Computed values

Compound, Symmetry, Case, Method, Volume [Å³ per atom]
Cu3 Nb1 S2 Se2, Cmm2, -1% equibiaxial strain in (001), MACE-MPA-0 (machine-learned potential), 22.1